* YPt2Cu3 (P6/mmm): r2SCAN meta-GGA unscreened Drude ħω_p 4.78 eV, minimum unscreened plasma energy over polarizations 4.17 eV, localised surface plasmon Q factor (−ε1/ε2) for 633 nm light 0.48, fraction of incident sunlight absorbed by an opaque specimen 34 %, T_vis of a 10 nm film 32 %, energy width ΔE of the hyperbolic window 0.00 eV
* cubic Laves phase ThOs2: r2SCAN meta-GGA unscreened Drude ħω_p 2.82 eV, localised surface plasmon Q factor (−ε1/ε2) for 633 nm light 0.31, fraction of incident sunlight absorbed by an opaque specimen 34 %, T_vis of a 10 nm film 22 %, mean imaginary part of the interband dielectric function from 800 to 2500 nm 79
* Mg2PtZn (I-4m2): r2SCAN meta-GGA unscreened Drude ħω_p 6.36 eV, minimum unscreened plasma energy over polarizations 5.32 eV, lowest volume plasmon energy Ep 14.37 eV, localised surface plasmon Q factor (−ε1/ε2) for 633 nm light 0.27, fraction of incident sunlight absorbed by an opaque specimen 35 %, T_vis of a 10 nm film 21 %
* ZrMoC2 (R-3m): r2SCAN meta-GGA unscreened Drude ħω_p 4.51 eV, minimum unscreened plasma energy over polarizations 4.02 eV, lowest volume plasmon energy Ep 18.24 eV, fraction of incident sunlight absorbed by an opaque specimen 44 %, T_vis of a 10 nm film 27 %, energy width ΔE of the hyperbolic window 0.00 eV
* Fe3Al (triiron aluminide) (P63/mmc): r2SCAN meta-GGA unscreened Drude ħω_p 4.72 eV, minimum unscreened plasma energy over polarizations 3.89 eV, lowest volume plasmon energy Ep 18.22 eV, localised surface plasmon Q factor (−ε1/ε2) for 633 nm light 0.20, fraction of incident sunlight absorbed by an opaque specimen 38 %, T_vis of a 10 nm film 21 %
* VPt6Sb (P4/mmm): r2SCAN meta-GGA unscreened Drude ħω_p 3.02 eV, minimum unscreened plasma energy over polarizations 2.85 eV, lowest volume plasmon energy Ep 23.70 eV, fraction of incident sunlight absorbed by an opaque specimen 41 %, T_vis of a 10 nm film 13 %, energy width ΔE of the hyperbolic window 0.00 eV
* Sc2Pt2Zn (P4/mbm): r2SCAN meta-GGA unscreened Drude ħω_p 4.37 eV, minimum unscreened plasma energy over polarizations 3.61 eV, lowest volume plasmon energy Ep 12.04 eV, localised surface plasmon Q factor (−ε1/ε2) for 633 nm light 0.23, fraction of incident sunlight absorbed by an opaque specimen 37 %, T_vis of a 10 nm film 28 %
* YMg3Zn4 (P4/mmm): r2SCAN meta-GGA unscreened Drude ħω_p 5.73 eV, minimum unscreened plasma energy over polarizations 5.02 eV, lowest volume plasmon energy Ep 12.78 eV, localised surface plasmon Q factor (−ε1/ε2) for 633 nm light 0.65, fraction of incident sunlight absorbed by an opaque specimen 28 %, T_vis of a 10 nm film 19 %